DFT-PBEsol gives Hf1 O3 Zn1 [#148] an E$_{form}$ of -2.7 eV atom⁻¹. SevenNet-0 (machine-learned potential) gives Sn2Ge4SeTe5 [C2/m] a compression modulus of 36 GPa. MACE-MPA-0 (machine-learned potential) gives ordered ZnGa$_{0.5}$In$_{0.5}$ [#51] an E$_{form}$ of 0.1 eV atom⁻¹. MACE-MPA-0 (machine-learned potential) gives C1 Mn8 [#225] (remark: without LO-TO splitting) a highest optical phonon frequency at Γ of 577 cm-1. DFT-PBEsol predicts that Co3Ni3Ge2Si4 [Pm] has a calculated energy gap of 0.0 eV. SG4 gives V2W3Sn [Cmmm] an E$_{form}$ of 0.2 eV atom⁻¹. DFT (LDA) gives C1 O2 [#136] (2 GPa) a CBM effective mass of 1.09 m_0. DFT-PBEsol predicts that Ba2 Bi1 O6 Ta1 [#25] (uniaxial [010] strain of -1%) has a maximum distance from Bi to its first-shell neighbors of 2.396 angstrom and a mean transverse strain ε$_{trans}$ of 0.456 %. SCAN+rVV10 gives t-Se (remark: doubtful: it relaxed to a cell whose proportions differ from the given one's by over 8%) a CBM effective mass of 0.21 m_0. vdW-DF2 predicts that Co2 S1 [#63] (2 GPa) has a calculated energy gap of 0.0 eV. r²SCAN+rVV10 predicts that MgGa6Al [P4/mmm] (at 2.5 GPa) has a cell volume per atom of 17 A^3/atom. rVV10 gives C$_{6}$H$_{2}$B$_{2}$Cl$_{2}$S$_{4}$ [#2] (2 GPa) a cell volume per atom of 15 A^3/atom. DFT-PBEsol predicts that Mg7 Mn1 O8 [#123] (uniaxial [110] strain of -1%) has a cell volume per atom of 9 A^3/atom. AM05 predicts that Cr1 Ru1 Sb2 [#26] (90° spin spiral) (remark: doubtful) has an E − E(FM start) of 47.66 meV per Cr atom. r²SCAN+D3(BJ) predicts that C$_{10}$H$_{24}$As$_{2}$O$_{4}$ [#12] (remark: doubtful: it includes the strain energy of another functional's geometry) has an E$_{form}$ of -0.3 eV atom⁻¹. HSE06@PBE gives Ba2 Hf1 O4 [#139] (+0.5% equibiaxial strain in (110)) a calculated energy gap of 5.0 eV.